Calculated properties

When Ti₂VO₄ [Fdd2, no. 43] (temperature: 900, grain: 50) is calculated with Boltzmann equation in r2SCAN+U, the mean width of the phonons, as a share of their frequency, at 900 K by the Boltzmann equation in r2SCAN+U is 4.87 % and the share of the lattice thermal conductivity that is tunnelling between modes at 900 K by the Boltzmann equation in r2SCAN+U is 22.37 %.